Computed values

crystal; symmetry; case; theory; remark; result
NiAuSn6; R-3; (10-10) surface, 5.5 Å film; TM; doubtful; density of states N(E) averaged over approximately E_F ± 0.2 eV 0.519 states/eV per atom
hexagonal Cl3Pu; P6_3/m, no. 176; -; PBEsol; doubtful; "density of states N(E) averaged over approximately E_F ± 0.2 eV 2.173 states/eV per atom; spin polarization around the Fermi energy 100 %"
BIr; -; film, in (100) orientation,, about 8 Å thick, with Co for the outermost Ir; TM; -; "density of states N(E) averaged over approximately E_F ± 0.2 eV 0.560 states/eV per atom; spin polarization around the Fermi energy -8.40 %; highest spin moment of any atom 0.992 μ_B"
tetragonal GaNiZr4(101); P4/mcc, no. 124; 6.1 Å film; PBEsol; -; density of states N(E) averaged over approximately E_F ± 0.2 eV 1.300 states/eV per atom
tetragonal FeTa6V; I4/mmm, no. 139; -; HSE06; -; density of states N(E) averaged over approximately E_F ± 0.2 eV 0.733 states/eV per atom
cubic CSb2Ti6(101); Fm-3m, no. 225; 9.6 Å film; BEEF-vdW; -; density of states N(E) averaged over approximately E_F ± 0.2 eV 1.208 states/eV per atom
tetragonal Fe5NiPdPt3(110); P4mm, no. 99; 3.8 Å film; HSE06; doubtful; density of states N(E) averaged over approximately E_F ± 0.2 eV 0.328 states/eV per atom
NbMo5; C2/m; (010) surface, 4.5 Å film; HSE06; -; density of states N(E) averaged over approximately E_F ± 0.2 eV 0.890 states/eV per atom
tetragonal Nb2Rh3Zn(110); P4/mmm, no. 123; 8.1 Å film; r2SCAN; -; density of states N(E) averaged over approximately E_F ± 0.2 eV 0.835 states/eV per atom
rhombohedral Ru(0001); R-3m, no. 166; 4.3 Å film; optB86b-vdW; -; density of states N(E) averaged over approximately E_F ± 0.2 eV 1.421 states/eV per atom
monoclinic AgSbSe3(100); C2/m, no. 12; 13.6 Å film; r2SCAN; -; density of states N(E) averaged over approximately E_F ± 0.2 eV 0.537 states/eV per atom
hexagonal Al4MgSr; P6/mmm, no. 191; -; PBEsol; -; "density of states N(E) averaged over approximately E_F ± 0.2 eV 0.506 states/eV per atom; Voigt–Reuss–Hill shear modulus 23.99 GPa; Young's modulus E in the Hill approximation 61.34 GPa; second-order elastic constant C11 89.84 GPa; second-order elastic constant C12 40.56 GPa; second-order elastic constant C13 23.72 GPa"
tetragonal CoMo4Nb5; P4/mmm, no. 123; -; PBEsol; -; "density of states N(E) averaged over approximately E_F ± 0.2 eV 0.778 states/eV per atom; Voigt–Reuss–Hill shear modulus 77.76 GPa; Young's modulus E in the Hill approximation 209.5 GPa; second-order elastic constant C11 390.5 GPa; second-order elastic constant C12 153.9 GPa; second-order elastic constant C13 142.0 GPa"
tetragonal Fe2NiPt(100); I4/mmm, no. 139; 3.6 Å film; r2SCAN; -; "density of states N(E) averaged over approximately E_F ± 0.2 eV 0.835 states/eV per atom; spin polarization around the Fermi energy -58.80 %; highest spin moment of any atom 3.328 μ_B"
NiCu2Al; I4/mmm; -; HSE06; -; "density of states N(E) averaged over approximately E_F ± 0.2 eV 0.302 states/eV per atom; Fermi velocity averaged over the Fermi surface 10.06 10⁵ m/s"
C2PSnTa4; -; film, in (11-20) orientation,, about 8 Å thick (on the ordered crystal's own axes), with Al for the outermost Sn; optB88-vdW; -; density of states N(E) averaged over approximately E_F ± 0.2 eV 0.615 states/eV per atom
MgLaZn2In; I-4m2; (100) surface, 8.8 Å film; r²SCAN+D4+SOC; doubtful; density of states N(E) averaged over approximately E_F ± 0.2 eV 0.569 states/eV per atom
orthorhombic FePRe(010); Pnma, no. 62; 3.7 Å film; TM; -; "density of states N(E) averaged over approximately E_F ± 0.2 eV 0.876 states/eV per atom; spin polarization around the Fermi energy -25.44 %; highest spin moment of any atom 2.403 μ_B"
orthorhombic AsPVW(010); Pmn2_1, no. 31; 11.4 Å film; rMS-RPBEl; -; density of states N(E) averaged over approximately E_F ± 0.2 eV 0.534 states/eV per atom
orthorhombic GeNiZr(100); Pnma, no. 62; 9.8 Å film; LDA; -; density of states N(E) averaged over approximately E_F ± 0.2 eV 0.636 states/eV per atom
cubic CoRuSc2(110); Fm-3m, no. 225; 8.8 Å film; HSE12s; -; density of states N(E) averaged over approximately E_F ± 0.2 eV 0.593 states/eV per atom
La6ZnGa5; Immm; (001) surface, 7.9 Å film; HSE06; -; density of states N(E) averaged over approximately E_F ± 0.2 eV 0.853 states/eV per atom
trigonal AuBiIn2Sn; P3m1, no. 156; -; TM; -; density of states N(E) averaged over approximately E_F ± 0.2 eV 0.484 states/eV per atom
hexagonal AlAsC2Nb4(11-20); P-6m2, no. 187; 6.4 Å film; HSE12s; -; density of states N(E) averaged over approximately E_F ± 0.2 eV 0.495 states/eV per atom
Ni3Pt4Ta2; -; film, in (001) orientation,, about 8 Å thick (on the ordered crystal's own axes), with Ru for the outermost Ni; v2-sregTM; -; density of states N(E) averaged over approximately E_F ± 0.2 eV 1.171 states/eV per atom
hexagonal In3La3Pt2(10-10); P-62m, no. 189; 13.5 Å film; r2SCAN; -; density of states N(E) averaged over approximately E_F ± 0.2 eV 0.654 states/eV per atom
tetragonal AuBa2(100); I4/mcm, no. 140; 7.8 Å film; PBEsol; -; density of states N(E) averaged over approximately E_F ± 0.2 eV 0.784 states/eV per atom
trigonal Co3Fe2Ga(10-10); P-3m1, no. 164; 6.9 Å film; r²SCAN+rVV10; -; "density of states N(E) averaged over approximately E_F ± 0.2 eV 0.416 states/eV per atom; highest spin moment of any atom 3.197 μ_B"
tetragonal Hf2Mg2Ti(110); I4/mmm, no. 139; 4.2 Å film; HSE06; -; density of states N(E) averaged over approximately E_F ± 0.2 eV 0.864 states/eV per atom
trigonal CaLa2Te3(10-10); P-3m1, no. 164; 11.7 Å film; HSE06; -; density of states N(E) averaged over approximately E_F ± 0.2 eV 0.626 states/eV per atom
monoclinic Ca2Cu2Ga(010); C2/c, no. 15; 8.3 Å film; r2SCAN; -; density of states N(E) averaged over approximately E_F ± 0.2 eV 0.586 states/eV per atom
trigonal N2PU2(10-11); P-3m1, no. 164; 11.6 Å film; LDA; doubtful: the average over energy may be far from the value at the Fermi level itself, and can even change the other way; density of states N(E) averaged over approximately E_F ± 0.2 eV 1.855 states/eV per atom